silicon in C2/m, +3.6% (010) biaxial strain by WC → harmonic average of the effective mass of holes over crystal directions 0.264 m_e; vs lab value: unstrained Si (phase not stated): hole mass = 0.16 m_e (smallest effective mass)
AlGaPbBr6 in R3 by rev-vdW-DF2 → harmonic average of the effective mass of holes over crystal directions 1.223 m_e